Calculations on F on O's site next to a vacancy of O in α-quartz SiO2 (P3221) (net spin 0 μB at charge +3 and 1 μB at charge +2, in a metastable form at charge +2) with HSE (remark: one charge is never the lowest (negative U); the pair isn't bound at some charges; an unsure charge correction) yield a mass-weighted lattice relaxation ΔQ between the +3 and +2 charge states of 9.38 amu^½ Å and a largest shift in atomic position between the relaxed +3 and +2 charge states of 1.01 Å.
With r²SCAN, we obtain for Sb on Y's site in cubic Y2O3 (Ia-3) (on the Y site with 6 O neighbours at a mean 2.28 Å, net spin 0 μB at charge -2 and 1 μB at charge -3) (remark: it has rearranged away from the named sites; one charge is never the lowest (negative U); one charge would lose its carrier to a band) a mass-weighted lattice relaxation ΔQ between the -2 and -3 charge states of 8.88 amu^½ Å and a largest shift in atomic position between the relaxed -2 and -3 charge states of 0.74 Å.